First-principles data

With PBEsol, we obtain for substitutional Cr on the Ti site (site 4 of 5) in Hf2ZrTi5N8 (space group R3m) (Cr doping level: 20%) an a-axis length of 3.069 Å, a c-axis lattice parameter of 59.01 Å, an average distance from the impurity site to the 6 nearest atoms of 2.076 Å and a ΔV_atom/V_atom of -1.221 %.
With r2SCAN, we obtain for substitutional Mn on the Ru site in LaYRu4 (space group F-43m) (1 in every 16 substituted) (remark: doubtful) a substitutional energy of -0.5 eV.
With PBEsol, we obtain for substitutional Hf on the In site in rocksalt indium(III) arsenide (1 in every 16 substituted) (remark: doubtful) a substitutional energy of -1.4 eV.
Calculations on NbAu2Zn3 (space group P4/mmm) with r2SCAN yield a cell volume per atom of 16 A^3/atom.
Calculations on a (0001) slab of Al4HfZr2C6 (space group R-3m) (16.3-Å-thick slab) with HSE06 yield a density of states within about 0.2 eV of the Fermi energy of 0.128 states/eV per atom.
With r2SCAN, we obtain for M-type gadolinium tantalate (space group C2/c) a maximum local spin moment of 6.751 Bohr magnetons.
Calculations on a (10-11) slab of Sn3As2S6 (space group P-3) (4.4-Å-thick slab) with r2SCAN+SOC (remark: doubtful: it includes the strain energy of another functional's geometry) yield a surface formation energy of 0.2 J m-2.
Calculations on the (110) surface of Ta4NbW (space group P4/mmm) (6.9 Å film) with PBEsol yield an electron work function of 4.8 eV.
With PBEsol, we obtain for MnCo4Ni4 (space group I4/mmm) a density of states within about 0.2 eV of the Fermi energy of 1.269 states/eV per atom, a spin polarization near the Fermi level of -48.05 %, a polycrystalline shear modulus in the Voigt-Reuss-Hill approximation of 100.2 GPa, an isotropic Young's modulus in the Voigt–Reuss–Hill (VRH) scheme of 259.6 GPa, an elastic constant C11 of 387.8 GPa and an elastic constant C12 of 74.77 GPa.
Calculations on a neutral vacancy on the Pt sublattice in MgScPt (space group Pnma) (simulation box of 24 atoms) with HSE06 yield a density of states within about 0.4 eV of the Fermi energy of 0.520 states/eV per atom.
With PBEsol, we obtain for Ga substituting for Si in La3CuAl3Si2 (space group P31m) (1 in 6) a density of states within about 0.4 eV of the Fermi energy of 0.504 states/eV per atom.
Calculations on NaCuZr2F11 (space group P-1) with r2SCAN0 (remark: doubtful) yield a calculated largest energy gap near the Fermi level of 6.701 eV.
With PET-MAD-S 1.6 (machine-learned potential), we obtain for a (010) slab of TiRu3Al2 (space group Cmmm) (6.3-Å-thick slab) a surface formation energy of 2.3 J m-2.
With SevenNet-0 (machine-learned potential), we obtain for neutral vanadium on the Te site (site 2 of 4) in WMo2VTe8 (space group Pmm2) (24-atom cell, chemical potentials of the pure elements) (remark: doubtful: it includes the strain energy of another functional's geometry) an energy of formation of 2.6 eV.
With PBEsol, we obtain for a neutral V vacancy (site 1 of 2) in TaNb3V2C3 (space group P3m1) (36-atom cell, from the pure elements) an energy of formation of 4.5 eV.
Calculations on a neutral vacancy on the O sublattice (site 2 of 4) in Mg3ZnO4 (space group C2/m) (simulation box of 32 atoms) with HSE06 yield a calculated largest energy gap near the Fermi level of 3.100 eV and a calculated HOMO-LUMO gap of 3.100 eV.
With r2SCAN, we obtain for a neutral Sc vacancy in Sc2IrCo (space group Fm-3m) (32-atom cell, from the pure elements) an energy of formation of 4.8 eV.
With HISS, we obtain for the (100) surface of Pb5SSe2Te2 (space group I4mm) (9.3 Å film) an IP of 4.9 eV.
With r2SCAN+D3(BJ), we obtain for In6TeS3Se2 (space group Cm) an average layer spacing d_avg of 8.449 Å.
Calculations on neutral Hf on the Ir site in HfFeIr2Co2Ga2 (space group P-4m2) (simulation box of 32 atoms) with PBEsol yield a density of states within about 0.4 eV of the Fermi energy of 0.624 states/eV per atom, a spin polarization near the Fermi level of -24.59 %, a M_tot per cell of 15.15 Bohr magnetons and a maximum local spin moment of 2.667 Bohr magnetons.
With SevenNet-0 (machine-learned potential), we obtain for Ca3LaNi8 (space group R3m) an elastic constant C44 of 25.79 GPa, a Poisson's ratio (Hill) of 0.359, a longitudinal sound speed in the polycrystalline material of 4.632 km/s, a shear sound speed (polycrystalline) of 2.170 km/s and a Debye temperature from elastic wave velocities of 290.1 K.
Calculations on a (11-20)-oriented slab of Ru2Co2NiAl5 (slab thickness of about 8 Å, indexed in the ordered cell, Al atoms nearest the surface replaced with Si) with PBEsol (remark: doubtful) yield a maximum local spin moment of 0.167 Bohr magnetons.
Calculations on a neutral native Cs interstitial in Cs2SnCl4Br2 (space group I4/mmm) (simulation box of 36 atoms) with DD-r2SCANH (remark: doubtful) yield a calculated largest energy gap near the Fermi level of 3.370 eV and a M_tot per cell of 1 Bohr magnetons.
Calculations on a (010) slab of LiCNS (space group Pnma) (9.1-Å-thick slab) with PET-OMat-S (machine-learned potential) yield a surface formation energy of 0.1 J m-2.
Calculations on YLu2Au5 (space group Amm2) with PBEsol yield a cell volume per atom of 21 A^3/atom.
Calculations on a (010) slab of Nb11Mo (space group Cmmm) (13.8-Å-thick slab) with HSE03 yield a density of states within about 0.2 eV of the Fermi energy of 1.149 states/eV per atom.
With HISS, we obtain for a (100) slab of Cu2InAlTe4 (space group I-42m) (9.1-Å-thick slab) a conduction band minimum below the vacuum level of 3.8 eV.
Calculations on Na2CdBrCl3 (space group Amm2) with PET-OMAD-S (machine-learned potential) yield a cell volume per atom of 26 A^3/atom.
With PBEsol, we obtain for neutral Nb on the Cr site in Nb2CrMn (space group Fm-3m) (32-atom cell, chemical potentials of the pure elements) an energy of formation of 0.5 eV.
With BEEF-vdW, we obtain for Ca3Tl4Al2 (space group C2/m) (remark: doubtful: it includes the strain energy of another functional's geometry) a ΔEf of -0.1 eV atom⁻¹.
With PBEsol, we obtain for Rb3TlLa2In2O8 (space group C2/m) an electron effective mass m* of 0.32 m₀.
Calculations on a (010) slab of In2Al3Sb5 (space group Imm2) (11.1-Å-thick slab) with sX-LDA yield a conduction band minimum below the vacuum level of 4.2 eV.